| formula | space group | case | method | remark | result |
|---|---|---|---|---|---|
| FeAs2 | Pnnm | Ir substituting for Fe, 1 in 8 | DFT-LDA | doubtful: the moment doesn't fit the electron count, so bands are partly filled on this k-mesh | net spin magnetization integrated over the cell 0.810 Bohr magnetons; largest on-site spin moment 0.327 Bohr magnetons |
| orthorhombic CoCuO4Ti | Imma | neutral cobalt on the titanium site (CoTi), supercell of 28 atoms | DFT (PBEsol) | - | average outward relaxation of the first-neighbor shell around the defect -0.052 Å; largest host-atom relaxation distance 0.099 Å |
| trigonal Al2Zn(10-10) surface | P-3m1 | 7.3 Å slab | DFT (PBE) | - | average DOS within approximately ±0.2 eV of the Fermi level 0.449 states/eV per atom |
| trigonal Ga3In9S5Se6Te | P31m | - | PBE+D3(BJ) | - | average volume per atom 28 Å³/atom |
| Au2BiSn | P-6m2 | - | r2SCAN meta-GGA | - | average volume per atom 25 Å³/atom |
| trigonal ordered W0.75Mo0.25Se1.5Te0.5 | P3m1 | chlorine-for-tellurium substitution (ClTe) (site 2 of 2), 1 in every 8 substituted | PBE+D3(BJ) | - | cell parameter a 3.319 Å; unit-cell edge length c 26.10 Å; doped-site bond distance d_avg, averaged over the 3 nearest neighbours 2.501 Å; change in average atomic volume -0.672 % |
| orthorhombic Mo2ReS8Ta | Imm2 | antimony-for-sulfur substitution (SbS) (site 4 of 4), 12.5% Sb substitution | PBE+D3(BJ) | - | calculated HOMO-LUMO gap 0.000 eV |
| triclinic Pt3S2Se2Te2 | P1 | - | DFT (PBE) | doubtful: it includes the strain energy of another functional's geometry | formation energy -0.3 eV per atom |
| In2AsO5 | P-1 | - | DFT-LDA | - | electron band mass 0.60 m0 |
| tetragonal Al5Ta3 | P4/mmm | - | r2SCAN meta-GGA | - | cell parameter a 3.956 Å; unit-cell edge length c 8.246 Å |
| HfN | P63/mmc | (10-10) surface, 10.8 Å film | DFT (PBEsol) | - | average nearest-neighbor distance 2.210 Å; extent of the slab's atomic coordinates along the surface normal 9.506 Å; shortest interatomic distance d_min 2.166 Å |
| orthorhombic LiSbZn | Pmmn | strontium-for-lithium substitution (SrLi), biaxial ε∥ = +0.5% on (100), doping level 1/8 | vdW-DF-C09 | doubtful: it includes the strain energy of another functional's geometry | substitution energy E_sub -0.6 eV |
| tetragonal CuSe | P4/nmm | ultrathin sheet, 1 layer thick | PBEsol+D3(BJ)+SOC | - | work function Φ 5.6 eV |
| tetragonal CoHfNiSi2 | I-4m2 | copper-for-silicon substitution (CuSi), 1 in every 10 substituted | r²SCAN+rVV10 | - | average DOS within approximately ±0.4 eV of the Fermi level 0.484 states/eV per atom; near-EF spin polarization 10.40 %; largest on-site spin moment 0.843 Bohr magnetons |
| monoclinic Ge3PbSi4Sn2 | Pm | - | DFT (PBE) | - | formation energy 0.2 eV per atom |
| orthorhombic PdSi | - | neutral silicon vacancy (VSi), Si-rich case, periodic cell with 32 atoms | r2SCAN meta-GGA | - | defect formation enthalpy ΔHf 0.7 eV |
| rhombohedral BiF4Na | R-3m | - | SevenNet-0 (machine-learned potential) | - | Hill shear modulus 22.65 GPa; Young's modulus (Voigt–Reuss–Hill average) 58.39 GPa; elastic tensor component C11 96.20 GPa; elastic tensor component C12 38.78 GPa; elastic tensor component C13 24.47 GPa; elastic tensor component C33 61.98 GPa |
| monoclinic ordered Sn0.25Ge0.5Si0.25O2 | C2 | gallium-for-germanium substitution (GaGe), 1 in every 4 substituted | DFT (PBEsol) | - | substitution energy E_sub 2.2 eV |
| hcp Tc | P63/mmc | (10-10) surface, 14.1 Å film | DFT (PBE) | doubtful | average DOS within approximately ±0.2 eV of the Fermi level 1.054 states/eV per atom |
| Al2BN3 | - | neutral Al vacancy in a sheet, 24-atom cell | DFT (PBE) | - | net spin magnetization integrated over the cell 3 Bohr magnetons; largest on-site spin moment 0.929 Bohr magnetons |
| orthorhombic AlGaInP3(010) surface | Imm2 | 7.9 Å slab | DFT-LDA | doubtful: it includes the strain energy of another functional's geometry | surface energy 0.9 J/m2 |
| NbMoN2 | P63/mmc | (11-20) surface, 4.3 Å film | DFT (PBE) | - | surface energy 2.5 J/m2 |
| cubic C7Ge | P-43m | silicon-for-germanium substitution (SiGe), 1 in every 8 substituted | r2SCAN meta-GGA | - | cell parameter a 3.847 Å; doped-site bond distance d_avg, averaged over the 4 nearest neighbours 1.757 Å; change in average atomic volume -0.518 % |
| Ga3AlP4 | Pmm2 | neutral Al-on-Ga antisite (site 2 of 2), 32-atom cell, from the pure elements | DFT (PBE) | - | defect formation enthalpy ΔHf -0.4 eV |